r2SCAN meta-GGA predicts that an Ag substitutional on Cu (AgCu) in BaCuSn (P-6m2) (substituted fraction x = 1/8) has a ΔE_sub of -0.25 eV. r2SCAN meta-GGA gives a neutral Mg-on-In antisite (Mg(In)) (site 2 of 2) in MgIn2VO6 (R3) (40-site supercell) (remark: doubtful: the cells may differ in a second way, such as a distortion that only some of them made, so their differences needn't come from the stated change) an electronic density of states near the Fermi level (within about 0.4 eV) of 0.146 states/eV per atom. r2SCAN+D3(BJ) predicts that HfZrTaTe6 (Cm) has an atomic volume of 29.4 Å3/atom. PET-OMat-S (machine-learned potential) gives a Zr substitutional on Hf (ZrHf) in HfRu2FeC (P2/m) (substituted fraction x = 1/6) a ΔE_sub of 0.19 eV.